Q: What does transition-state theory with Eckart tunneling on r2SCAN-D4//ωB97X-D3(BJ) give for the reaction SiHCl3(g) + Si2Cl6(g) → SiHCl2SiCl3(g) + SiCl4(g) (remark: not checked against measurements)?
A: The log10 k_HPL at 100 °C (k in cm³/molecule/s) is -56.1, the log10 k_HPL at 200 °C (k in cm³/molecule/s) is -47.5, the log10 k_HPL at 300 °C (k in cm³/molecule/s) is -41.8 and the log10 k_HPL at 400 °C (k in cm³/molecule/s) is -37.8.

Task: estimate the r2SCAN+rVV10 result for a perovskite superlattice with SrTiO3 and LaAlO3 layered parallel to the (110) plane (2 and 2 cation planes in turn, stress-free, space group P2/m) (remark: not checked against measurements).
Answer: ⟨Al–X⟩ bond length 1.911 Å, shortest nearest-neighbour bond length at Al sites 1.894 Å, effective coordination number (ECN) of aluminum 6, maximum deviation of aluminum from its ideal crystallographic position 0.02 Å and maximum deviation of oxygen from its ideal crystallographic position 0.21 Å

Task: estimate the r2SCAN+rVV10 result for the reaction O-GaEt2* + H2O → O-GaEt(OH)* + C2H6 (co-reactant's ligand exchange; following O-H* + GaEt3 → O-GaEt2* + C2H6; the grafted Ga is bonded to one O and one OH of the surface) on hydroxylated wz-ZnO(0001) with 5.6 bridging OH per nm² (1.08 nm² cell) (remark: the polar slab has an unscreened field).
Answer: formed Ga-O bond length in the final state (FS) 1.90 Å and formed H-O bond length in the final state (FS) 0.97 Å

Task: estimate the ωB97X-D3(BJ) result for gaseous Hmmp⁺ (doublet, cation of: 1-methoxy-2-methyl-2-propanol).
Answer: distance between bonded oxygen and hydrogen atoms 0.971 Å

Q: What does RPBE on r2SCAN geometries give for Hf on Cu's site at the intrinsic stacking fault on (111) in Cu [Fm-3m, #225] (remark: not checked against measurements)?
A: The segregation energy at the site closest to the fault plane (negative = bound) is -0.027 eV.

Q: What does r2SCAN with semicore states give for an O atom (bonded to 2 In and 1 Zn at 1.89 to 2.11 Å) in underdense amorphous InGaZnO4 of density 4.75 g/cm³ (defect-free, quenched sample 5) (remark: such values missed their lab check; a learned potential made the glass)?
A: The C_Q (e²qQ/h) of ¹⁷O is 5.32 MHz.

Task: estimate the r2SCAN+rVV10 result for La–Si co-doped polar o-phase HfO2 (Pca2_1) with La on 6.25% and Si on 3.12% of cation sites, compensated by vacancies on 1.56% of O sites (stress-free, one quasi-random Hf29La2SiO63 cell) (remark: a more distorted form of the stress-free polar phase is lower).
Answer: effective CN of La 6.8, mean interatomic distance from La to its bonded neighbors 2.383 Å, effective CN of Hf 6.6, mean interatomic distance from Hf to its bonded neighbors 2.127 Å, effective CN of Si 4.8 and mean interatomic distance from Si to its bonded neighbors 1.752 Å

Task: estimate the r2SCAN+rVV10 result for the reaction Hf(OiPr)4 → Hf(OiPr)3* + OiPr* (Hf(OiPr)4 = tetraisopropoxohafnium) at a full inhibitor layer of (dimethylamino)trimethylsilane (bound by SiMe3(NMe2) → SiC5H14N* + ½ H2; 2.0 per nm²) on bare W(110) (1.48 nm² cell) (remark: the inhibitors move aside, over an unknown barrier).
Answer: reacting Hf···O separation at the transition state 3.07 Å and reacting O···W separation at the transition state 2.17 Å

Task: estimate the scalar-relativistic r2SCAN result for a pair of neutral P and Rh atoms in vacuum (lowest electronic state found, spin-unrestricted).
Answer: 2M_S at R = 1.8 Å 0.00 and 2M_S at R = 2 Å 2

Task: estimate the r2SCAN + T-matrix and Boltzmann transport result for K_{Al} in 2H-AlN (charge -2, no free-carrier scattering, 1e20 defects/cm³, averaged over directions) (remark: this method missed its lab check on dopants that give free carriers; the defect's scattering is probably a little low).
Answer: lattice thermal conductivity κ_L at 200 K 174 W/m·K, lattice thermal conductivity κ_L at 400 K 98.5 W/m·K and lattice thermal conductivity κ_L at 600 K 72.1 W/m·K

Task: estimate the ωB97M-V//ωB97X-D3(BJ) result for gaseous AsF2 (name: arsenic difluoride).
Answer: cation relaxation energy (E_relaxed − E_neutral geometry) -0.18 eV and anion relaxation energy (E_relaxed − E_neutral geometry) -0.20 eV

Q: What does LAK on r2SCAN geometries give for an O atom (bonded to 3 Ga; 3.16 Å from the defect) at an O vacancy holding two H (charge +2; as one H on metal and a hydroxyl; the missing O was bonded to 4 Ga; nearest metals Ga at 1.8 Å, Ga at 2.1 Å, Ga at 2.2 Å, Ga at 2.4 Å and Ga at 3.3 Å) in amorphous Ga2O3 (remark: such values missed their lab check; a learned potential made the glass)?
A: The C_Q (e²qQ/h) of ¹⁷O is 5.41 MHz.

Q: What does r2SCAN+rVV10//rev-vdW-DF2 give for CH3CNCH3 on Al/Ni-terminated NiAl(110) (remark: the same calculation in rev-vdW-DF2 missed its lab check)?
A: The formation energy relative to CH4(g), NH3(g) and H2(g) is 2.88 eV.

Q: What does ωB97X-D3(BJ) give for the transition state of the gas-phase reaction Hf(MeCp)2(CH3)2 + HOSiH2OSiH2OH → Hf(OSiH2OSiH2OH)(MeCp)(CH3)2 + MeCpH (singlet path, step 2 of 2; path: direct proton transfer from the second OH; second reactant: a molecular model of a pair of neighbouring silanols; surface modeled: silica; MeCpH: 1-methylcyclopentadiene)?
A: The imag. freq. (abs. value) is 929 cm⁻¹, the hafnium–oxygen interatomic distance for the additional bond joining the reactants is 2.22 Å, the Mayer bond order of the additional Hf–O bond between the two reactants is 0.47 and the Hirshfeld fragment charge (first reactant) is 0.19 e.

Task: estimate the r2SCAN meta-GGA result for the Mg_{Si}-O_{N} associate in β-Si3N4 (in its lowest form at each charge) (remark: its two charges lie on unlike sites or axes; not checked against measurements).
Answer: acceptor ionization energy (0/-) 0.05 eV, pressure derivative of the (0/-1) level position above the valence-band maximum -2 meV/GPa and rate of change with pressure of E_C − E_T for the (0/-1) level 16 meV/GPa

Q: What does DFT-LDA give for HfO2 (Pca2₁) doped with Zr at 25% of the cation sublattice (stress-free, one quasi-random Hf24Zr8O64 cell, single domain, axis 1 the long one and 3 along the polarization as counted from fluorite) (remark: not checked against measurements)?
A: The elastic tensor component C11 is 426 GPa, the elastic tensor component C22 is 413 GPa, the elastic tensor component C33 is 396 GPa, the elastic tensor component C23 is 139 GPa, the elastic tensor component C13 is 134 GPa and the elastic tensor component C12 is 172 GPa.

Q: What does HSE06 (partly with r2SCAN force constants) + T-matrix and Boltzmann transport give for Fe_{C} in 4H-SiC [P6_3mc, #186] (4H polytype, quasi-cubic (k) C site, neutral, Fe relaxed off the site, like an interstitial beside a vacancy, 1e20 defects/cm³) (remark: the same calculation in r2SCAN missed its lab check; from a small supercell, whose images affect the defect strongly)?
A: The average phonon-defect scattering rate at 2 THz due to force-constant changes only is 0.35 ns⁻¹, the average phonon-defect scattering rate at 3 THz due to force-constant changes only is 2.2 ns⁻¹, the average phonon-defect scattering rate at 4 THz due to force-constant changes only is 11 ns⁻¹, the average phonon-defect scattering rate at 6 THz due to force-constant changes only is 130 ns⁻¹, the average phonon-defect scattering rate at 8 THz due to force-constant changes only is 130 ns⁻¹ and the average phonon-defect scattering rate at 12 THz due to force-constant changes only is 140 ns⁻¹.

Q: What does LC-ωPBE-D3(BJ)/SMD//B3LYP-D4 give for aqueous Hf–N bond cleavage by H2O2 (O–O bond intact) in the Hf(OH)3-NH2 cluster model of an oxidized hafnium nitride surface (3 further explicit waters, etchant at 1 mol/L, a path on which the metal first binds the new group) (remark: this method missed its lab check; the change with temperature is unreliable; the metal has fewer neighbors than in many solids, so may react far more easily than its film; the metal may hold too few waters; ωB97M-V's barriers on metals are below measured ones)?
A: The lg(k/s⁻¹) per bond from Eyring theory at 80 °C and c(etchant) = 1 mol/L is 4.8.

Task: estimate the scalar-relativistic Hartree-Fock result for a pair of neutral Re and Hg atoms in vacuum (lowest electronic state found, relative to the separate atoms) (remark: not checked against measurements).
Answer: interatomic potential at 1 Å 337.2 eV and interatomic potential at 1.1 Å 214.0 eV

Task: estimate the DFT-LDA result for tetragonal (P42/nmc) ZrO2 with In on 12.5% of the cation sites and compensating vacancies on 3.12% of the O sites (stress-free, one quasi-random Zr28In4O62 cell) (remark: the same calculation in r2SCAN+rVV10 missed its lab check).
Answer: total energy difference with respect to the polar Pca2_1 polymorph -25.7 meV per formula unit

Q: What does ωB97X-D3(BJ) give for gaseous Al(OiPr)⁺ (doublet, cation of: isopropoxoaluminium)?
A: The Hirshfeld partial charge on aluminum is 1.02 e, the Hirshfeld charge q(OiPr) is -0.02 e, the Hirshfeld spin population on the Al atom is 0.94 and the isopropoxide Hirshfeld spin population is 0.06.

Task: estimate the transition-state theory on r2SCAN+rVV10 result for FC6H4NH2 adsorbed on a-Al2O3 (7.2 OH/nm²) (1.11 nm² cell) (remark: not checked against measurements; one patch of a glass that a learned potential made; the slab has a lower form).
Answer: k_B T² d ln k_des/dT for molecular desorption at 250 °C 1.31 eV, log10 of the frequency factor for molecular desorption in s⁻¹ at 250 °C 18.4, log10 of the rate coefficient for molecular desorption in s⁻¹ at 150 °C 2.8, log10 of the rate coefficient for molecular desorption in s⁻¹ at 250 °C 5.8, log10 of the rate coefficient for molecular desorption in s⁻¹ at 350 °C 7.8 and log10 of the rate coefficient for molecular desorption in s⁻¹ at 450 °C 9.2

Q: What does r2SCAN+rVV10 give for the reaction Ta(NMe2)5 → C10H29N5Ta* + H* (by C-H scission; Ta(NMe2)5 = pentakis(dimethylamido)tantalum) at a full inhibitor layer of (dimethylamino)trimethylsilane (bound by SiMe3(NMe2) → SiC5H14N* + ½ H2; 1.9 per nm²) on clean ruthenium (0001) surface (1.57 nm² cell) (remark: not checked against measurements; an unconfirmed saddle; the inhibitors move aside, over an unknown barrier)?
A: The transition-state energy relative to the separated reactants is -0.01 eV, the activation barrier from the adsorbed state is 0.63 eV and the ΔE_TS = E_TS(with inhibitor) − E_TS(without inhibitor), best site on each surface is 2.13 eV.

Q: What does LDA on r2SCAN+rVV10 geometries give for the 180° (010) wall between ferroelectric domains of Pca21 orthorhombic ZrO2 (with the tetragonal pattern kept and the polar layers in register, at -1% biaxial strain across the polar axis) (remark: not checked against measurements)?
A: The wall energy is 297.8 mJ/m² and the barrier for the whole wall to move one step, with oxygen staying in its cation tetrahedron is 87.0 mJ/m².

Task: estimate the r2SCAN meta-GGA result for Pca2₁ ZrO2 with 6.25% Ni on cation sites, compensated by vacancies on 3.12% of O sites (stress-free, one quasi-random Zr30Ni2O62 cell) (remark: not checked against measurements).
Answer: a 5.261 Å, b-axis length 5.072 Å and lattice constant c 5.108 Å

Q: What does rev-vdW-DF2 give for an ordered monolayer of the silanetriol C11H24O3Si (O-H* + R-Si(OH)3 → O-Si(OH)2R* + H2O, R = undec-10-enyl) on OH-terminated α-quartz SiO2(0001) with 9.7 geminal OH groups per nm² (3.25 molecules per nm², 2 per cell) (remark: not checked against measurements; the silanes aren't cross-linked; includes a rearrangement of the surface)?
A: The monolayer formation energy per molecule from the uncoated substrate and the vapor (negative values favorable) is -1.11 eV and the monolayer formation energy per unit area from the uncoated surface and the gas (negative if favourable) is -3.6 eV/nm².

Q: What does B2GP-PLYP-D3(BJ)//ωB97X-D3(BJ) give for the gas-phase dissociation Ni(CO)2(py) → Ni(CO)2 + pyridine (py: pyridine) (remark: not checked against measurements)?
A: The dissociation energy at 0 K is 1.45 eV.

Q: What does RPBE on rescaled r2SCAN geometries give for S trapped at a vacancy of Al in TiAl [P4/mmm] (remark: not checked against measurements; run without spin, though r2SCAN would give the crystal moments)?
A: The log10 of the vacancy concentration per host atom required to trap 50% of the S at 100 °C is -40.0, the log10 of the vacancy concentration per host atom required to trap 50% of the S at 400 °C is -23.0 and the log10 of the vacancy concentration per host atom required to trap 50% of the S at 800 °C is -15.1.

Q: What does PBEsol ΔSCF on r2SCAN+rVV10 geometries give for a C atom (bonded to 2 O, and to Si of the surface) of intact adsorbed CO2 on clean (010)-oriented NiSi surface (Pnma convention, b shorter than a and c) (coverage 0.89 per nm²) (remark: not checked against measurements; the thin slab distorts; the surface is metastable, as it has a lower form)?
A: The shift in C 1s core ionisation energy (binding energy plus adsorbate-free surface work function) relative to carbon attached to 2 O in CO2 gas is -6.07 eV.

Q: What does transition-state theory with Eckart tunneling on ωB97M-V//ωB97X-D3(BJ) give for the gas-phase reaction Al(CH3CH(CH3)O)(CH3)2 + Si(OH)(OSiH3)3 → Al(OSi(OSiH3)3)(CH3CH(CH3)O)(CH3) + CH4 (second reactant: a molecular model of a lone silanol; surface modeled: silica) (remark: not checked against measurements; overstated, as the saddle lies below the reactants)?
A: The high-pressure-limit log₁₀(reaction efficiency per collision) at 100 °C is -4.5, the high-pressure-limit log₁₀(reaction efficiency per collision) at 200 °C is -5.5, the high-pressure-limit log₁₀(reaction efficiency per collision) at 300 °C is -6.1 and the high-pressure-limit log₁₀(reaction efficiency per collision) at 400 °C is -6.5.

Q: What does harmonic transition-state theory on optB88-vdW//rev-vdW-DF2 give for Al(CH3CH(CH3)O)(C2H5)(ad) dissociation to Al(C2H5)(ad) + CH3CH(CH3)O(ad) over Al3Ti(110) (Al termination) (remark: the same calculation in rev-vdW-DF2 missed its lab check on barriers; the saddle has no imaginary mode on a rigid slab)?
A: The log10(k_f/s⁻¹) at 200 °C is 6.9, the log10(k_f/s⁻¹) at 300 °C is 7.9, the log10(k_f/s⁻¹) at 400 °C is 8.6 and the log₁₀(k_−1/s⁻¹), reverse step, per site with θ = 1 for each reacting adsorbate, T = 300 °C is 10.8.

Q: What does r2SCAN meta-GGA give for an O atom (bonded to 1 Ga and 3 Zn; 2.88 Å from the defect) at interstitial H (charge -1; as H on metal; nearest metals Zn at 1.6 Å, Zn at 1.8 Å, Zn at 2.6 Å, Ga at 2.9 Å and Zn at 3.2 Å) in amorphous Ga-Zn oxide (Ga:Zn = 1:5) (remark: not checked against measurements; a learned potential made the glass; usually not the lowest form at this charge; without the cell's charged background, about 0.2 eV higher per unit of positive charge; with the core hole its sign may differ)?
A: The O 1s BE shift (initial state only) vs. mean O BE of the defect-free film is 0.48 eV and the initial-state O 1s core-level shift (CLS) from the same atom's binding energy in the pristine structure is -0.06 eV.